Calculated properties

tetragonal Mg$_8$In$_6$AlCd (#139) by MACE-MPA-0 (machine-learned potential) => shear modulus (Hill average) 13.33 GPa, Young's modulus (Hill average) 36.03 GPa, highest zone-centre vibration of the computed cell 207.2 cm⁻¹, energy of mixing from Mg4In3Cd and Mg4In3Al in the P4/mmm structure 3.802 meV/atom, Poisson's ratio (Hill average) 0.351, longitudinal speed of sound in a polycrystal 3.534 km/s